{"formula": "ZrS2", "sg": "#166", "case": "free-standing 2D crystal, number of layers: 5", "xc": "rVV10", "directionally averaged hole effective mass (harmonic mean) [m0]": 2.563}
{"formula": "Rb2Li2Zn2TeS3", "sg": "C2", "xc": "DFT-PBEsol", "remark": "doubtful: it relaxed to a cell whose proportions differ from the given one's by over 8%", "directionally averaged hole effective mass (harmonic mean) [m0]": 0.674, "E_mix (ref. RbLiZnTe2 and RbLiZnS2, both I-4m2) [meV per atom]": 22.66}